Simulation summary

Compound  Space group  Case  Functional  Remark  Result
trigonal AlIn₅N₆  P3m1, #156  substitutional Se impurity at the N site (Se_N) (site 1 of 6), 1 in 18  GGA-PBEsol  -  cell length a 3.503 angstrom; c-axis lattice parameter 17.20 angstrom; ⟨d⟩ from the doped site to its 4 NNs 2.580 angstrom; volume change per atom 4.098 %
K2TaNbO6  Fm-3m  -  GGA-PBE  doubtful: the cell and its end members may not have kept one structure  enthalpy of mixing ΔH_mix from the Pm3̄m end members KTaO₃ and KNbO₃ 0.444 meV atom⁻¹
SnSSe  -  neutral S on the Sn site (S_Sn) (next to 2 S and 4 Se) in a sheet, 36-atom cell, from the pure elements  GGA-PBE  -  formation enthalpy 2.44 eV
LuTlAsCl  R3m  -  SevenNet-0+D3(BJ) (machine-learned potential)  -  elastic tensor component C44 11.97 GPa; ν_VRH 0.328